HSE06 gives the nitrogen-silicon pair (N_i–Si_Hf) in monoclinic hafnia (#14) (charge +2, spin 1/2, about C1 symmetry, nucleus: Hf with 7 O at 1.99 to 2.26 Å, 3.2 Å from the atom with the most spin) a spin density integrated over the atom's Voronoi cell of 0.003 electrons and a d contribution to the site's PAW-sphere spin magnetisation of 0.001 electrons.
r²SCAN gives an O atom (bonded to 4 In; 2.73 Å from the defect) at an O vacancy holding two H (charge +2; as one H on metal and a hydroxyl; the missing O was bonded to 4 In; nearest metals In at 2.1 Å, In at 2.2 Å, In at 2.5 Å, In at 2.6 Å and Ga at 3.6 Å) in amorphous In-Ga-O with In:Ga = 2:1 (remark: not checked against measurements; a learned potential made the glass; without the cell's charged background, about 0.2 eV higher per unit of positive charge; with the core hole its sign may differ) an O 1s binding energy shift without final-state effects, relative to the O average in the defect-free film of 0.39 eV and a change in the atom's initial-state O 1s binding energy on introducing the defect of -0.02 eV.